[r2SCAN meta-GGA] S replacing Si at the (211) twin in C11b-structured MoSi2, replacing the most tightly squeezed silicon atom, one solute atom for every 0.85 nm² (remark: not checked against measurements): energy of the segregated solute minus that of the solute on a substitutional site in bulk MoSi2 = -0.76 eV